First-principles data

Q: What does rev-vdW-DF2 give for Ru_Si in δ-Ni2Si(100) (Ni termination, depth 3.1 Å) (axes chosen so that b < a < c) (remark: this method missed its lab check on pure metals; a whole plane shifted sideways, so it may depend on the slab's size; reference state: metastable, as a structure with a displaced host atom lies lower)?
A: The energy of segregation from the corresponding site 3.5 Å deep to this site (negative if favorable) is -0.07 eV.

Q: What does PBEsol on r²SCAN geometries give for Re on Pt's site at the intrinsic stacking fault on (111) in cubic platinum (Fm-3m) (remark: not checked against measurements)?
A: The E_seg at the site nearest the fault plane, negative for binding is -0.048 eV.

Q: What does HSE06 on r²SCAN geometries (VASP) give for Pb on Si's site at the coherent twin boundary on (111) in cubic silicon (Fd-3m) (defect charge of 0) (remark: not checked against measurements)?
A: The E_seg at the site nearest the fault plane, negative for binding is -0.070 eV.

Q: What does r²SCAN (VASP) give for S on C's site at the double Shockley stacking fault (6,2) on (0001) in SiC (P63mc) (4H polytype, Zhdanov numbers counted towards the Si face, charge 0) (remark: not checked against measurements; the charge may not stay on the guest; a lower structure may be missing)?
A: The segregation energy E_seg from a hexagonal site in the bulk to the site nearest the stacking-fault plane (negative values indicate attraction) is -0.918 eV.

Task: estimate the PBEsol on rescaled r²SCAN geometries (VASP) result for Zr on Ge's site at the intrinsic stacking fault on (111) in cubic germanium (Fd-3m) (defect charge of 0) (remark: not checked against measurements; a lower structure may be missing).
Answer: E_seg at the site nearest the fault plane, negative for binding -0.469 eV and minimum segregation energy among sites near the fault, negative if attractive -0.479 eV

Q: What does r2SCAN meta-GGA give for Cr on Ir's site at the top of the slip by 1/6[11-2] on (111) in cubic iridium (Fm-3m) (remark: not checked against measurements)?
A: The E_seg at the site nearest the fault plane, negative for binding is 0.049 eV, the minimum segregation energy among sites near the fault, negative if attractive is -0.102 eV and the change in fault energy per 1% of sites, estimated for a dilute random solid solution is -1.6 mJ/m².

Task: estimate the HSE06 on r²SCAN geometries result for Zn on Ga's site at the intrinsic stacking fault on (111) in GaSb (F-43m) (charge -1) (remark: not checked against measurements).
Answer: dopant segregation energy at the site closest to the fault plane, taken from the side of the polar fault with the lower dopant energy, negative values meaning segregation is favored 0.021 eV and minimum segregation energy over sites near the planar fault, for the side of the polar fault on which the defect has the lower energy, negative if bound to the fault 0.012 eV

Q: What does r2SCAN meta-GGA give for Te on Ru's site at the I2 stacking fault on (0001) in Ru (P63/mmc) (remark: not checked against measurements; the reference site may not be converged)?
A: The E_seg at the site nearest the fault plane, negative for binding is -0.908 eV.

Task: estimate the PBEsol on r²SCAN geometries result for P on N's site at the intrinsic stacking fault on (111) in cubic gallium(III) nitride (F-43m) (defect charge of 0) (remark: not checked against measurements).
Answer: E_seg at the site nearest the fault plane, negative for binding 0.067 eV and minimum segregation energy among sites near the fault, negative if attractive -0.007 eV

Q: What does r²SCAN (VASP) give for Y on Ga's site at the intrinsic stacking fault on (111) in cubic gallium(III) phosphide (F-43m) (defect charge of 0) (remark: not checked against measurements)?
A: The E_seg at the site nearest the fault plane, negative for binding is -0.198 eV and the change in the fault energy per 1% of sites (of the Ga sites, estimated for a dilute random solution) is -3.6 mJ/m².

Q: What does r2SCAN meta-GGA give for V on Ni's site at the antiphase boundary on (110) in cubic nickel monoaluminide (Pm-3m) (displacement vector 1/2[1-11], after lateral displacement from the ideal structure) (remark: not checked against measurements)?
A: The E_seg at the site nearest the fault plane, negative for binding is -0.093 eV.

Task: estimate the RPBE on r²SCAN geometries result for Ni on Ru's site at the antiphase boundary on (112) in cubic ruthenium aluminide (Pm-3m) (displacement vector 1/2[11-1], after lateral displacement from the ideal structure) (remark: not checked against measurements).
Answer: E_seg at the site nearest the fault plane, negative for binding 0.245 eV and minimum segregation energy among sites near the fault, negative if attractive 0.251 eV

Q: What does PBEsol on r²SCAN geometries give for N on S's site at the I2 stacking fault on (0001) in hexagonal cadmium(II) sulfide (P6_3mc) (defect charge of -1) (remark: not checked against measurements)?
A: The dopant segregation energy at the site closest to the fault plane, taken from the side of the polar fault with the lower dopant energy, negative values meaning segregation is favored is 0.043 eV and the minimum segregation energy over sites near the planar fault, for the side of the polar fault on which the defect has the lower energy, negative if bound to the fault is 0.014 eV.

Q: What does PBEsol on r²SCAN geometries give for Tl on B's site at the intrinsic stacking fault on (111) in cubic boron nitride (F-43m) (defect charge of 0) (remark: not checked against measurements)?
A: The E_seg at the site nearest the fault plane, negative for binding is -0.514 eV.

Task: estimate the HSE06 on r²SCAN geometries result for interstitial Cu at the antiphase boundary on (110) in InP (F-43m) (after sliding sideways from the ideal structure, charge +1) (remark: not checked against measurements; the reference site may not be converged).
Answer: segregation energy for the most stable site in the planar fault, with negative values meaning binding 0.012 eV and minimum segregation energy among sites near the fault, negative if attractive 0.005 eV

Task: estimate the rev-vdW-DF2 result for I in place of one Si atom 0.6 Å below the Co/Si-terminated CoSi(100) surface (I relaxes off the site) (remark: this method missed its lab check on pure metals).
Answer: energy of segregation from the corresponding site 4.4 Å deep to this site (negative if favorable) -4.81 eV

Task: estimate the RPBE on r²SCAN geometries result for Hf on Rh's site at the top of the slip by 1/6[11-2] on (111) in Rh (Fm-3m) (remark: not checked against measurements).
Answer: E_seg at the site nearest the fault plane, negative for binding -0.102 eV and minimum segregation energy among sites near the fault, negative if attractive -0.127 eV

Q: What does RPBE on r²SCAN geometries give for Fe on W's site at the top of the slip by 1/2[1-11] on (110) in W (Im-3m) (remark: not checked against measurements)?
A: The E_seg at the site nearest the fault plane, negative for binding is -0.446 eV.

Q: What does RPBE on r²SCAN geometries give for Ni on Mo's site at the top of the slip by 1/2[1-11] on (110) in cubic molybdenum (Im-3m) (remark: not checked against measurements)?
A: The E_seg at the site nearest the fault plane, negative for binding is -0.736 eV.

Q: What does r2SCAN meta-GGA give for Ta on Ag's site at the top of the slip by 1/6[11-2] on (111) in Ag (Fm-3m) (remark: not checked against measurements)?
A: The E_seg at the site nearest the fault plane, negative for binding is 0.077 eV, the minimum segregation energy among sites near the fault, negative if attractive is 0.006 eV and the change in fault energy per 1% of sites, estimated for a dilute random solid solution is 4.3 mJ/m².

Task: estimate the PBEsol on r²SCAN geometries result for Ca on Zn's site at the I2 stacking fault on (0001) in hexagonal zinc(II) oxide (P6_3mc) (defect charge of 0) (remark: not checked against measurements).
Answer: E_seg at the site nearest the fault plane, negative for binding 0.028 eV and minimum segregation energy among sites near the fault, negative if attractive -0.004 eV

Q: What does HSE06 on r²SCAN geometries give for Cd on Al's site at the inversion domain boundary of the type IDB* on (10-10) in hexagonal aluminum nitride (P6_3mc) (defect charge of -1) (remark: not checked against measurements)?
A: The E_seg at the site nearest the fault plane, negative for binding is -0.010 eV and the minimum segregation energy among sites near the fault, negative if attractive is -0.044 eV.

Q: What does r2SCAN meta-GGA give for Ru on Al's site at the antiphase boundary on (110) in cubic rhodium aluminide (Pm-3m) (displacement vector 1/2[1-11], after lateral displacement from the ideal structure) (remark: not checked against measurements)?
A: The E_seg at the site nearest the fault plane, negative for binding is -0.524 eV.

Task: estimate the BEEF-vdW on rescaled rev-vdW-DF2 geometries result for carbon incorporated at one Si lattice site 1.4 Å beneath the NiSi2(111) surface (Si-terminated) (off-site relaxation of C) (remark: the same calculation in rev-vdW-DF2 missed its lab check on pure metals; metastable, as a structure with a displaced host atom lies lower; reference state: a whole plane shifted sideways, so it may depend on the slab's size).
Answer: energy of segregation from the corresponding site 4.6 Å deep to this site (negative if favorable) -0.21 eV

Task: estimate the PBEsol on r²SCAN geometries result for Si on As's site at the antiphase boundary on (110) in InAs (F-43m) (after sliding sideways from the ideal structure, charge -1) (remark: not checked against measurements).
Answer: E_seg at the site nearest the fault plane, negative for binding -0.416 eV

Q: What does HSE06 on r²SCAN geometries give for Cu on Zn's site at the intrinsic stacking fault on (111) in cubic zinc(II) selenide (F-43m) (defect charge of -1) (remark: not checked against measurements)?
A: The dopant segregation energy at the site closest to the fault plane, taken from the side of the polar fault with the lower dopant energy, negative values meaning segregation is favored is 0.024 eV and the minimum segregation energy over sites near the planar fault, for the side of the polar fault on which the defect has the lower energy, negative if bound to the fault is 0.005 eV.

Q: What does PBEsol on r²SCAN geometries give for La on Cu's site at the top of the slip by 1/2[1-10] on (110) in Cu (Fm-3m) (remark: not checked against measurements; the reference site may not be converged)?
A: The E_seg at the site nearest the fault plane, negative for binding is -0.935 eV.

Task: estimate the PBEsol on r²SCAN geometries result for Tl on Al's site at the antiphase boundary on (110) in cubic aluminum arsenide (F-43m) (laterally displaced from the ideal structure, net charge 0 e (e > 0)) (remark: not checked against measurements; the reference site may not be converged).
Answer: E_seg at the site nearest the fault plane, negative for binding -0.559 eV

Task: estimate the BEEF-vdW on rescaled rev-vdW-DF2 geometries result for the Mo_Si defect in the topmost plane of the Si-terminated (011) surface of IrSi (axes chosen so that b < a < c) (remark: the same calculation in rev-vdW-DF2 missed its lab check on pure metals; reference state: a whole plane shifted sideways, so it may depend on the slab's size).
Answer: energy of segregation from the corresponding site 4.5 Å deep to this site (negative if favorable) 0.33 eV

Q: What does r²SCAN (VASP) give for Bi on Al's site at the coherent twin boundary on (111) in cubic aluminum (Fm-3m) (remark: not checked against measurements)?
A: The E_seg at the site nearest the fault plane, negative for binding is -0.139 eV.

Task: estimate the r²SCAN (VASP) result for Cd on Ga's site at the extrinsic stacking fault on (111) in cubic gallium(III) arsenide (F-43m) (defect charge of -1) (remark: not checked against measurements; uncertain by about 0.005 eV from the potential step across the fault).
Answer: dopant segregation energy at the site closest to the fault plane, taken from the side of the polar fault with the lower dopant energy, negative values meaning segregation is favored 0.000 eV and minimum segregation energy over sites near the planar fault, for the side of the polar fault on which the defect has the lower energy, negative if bound to the fault -0.025 eV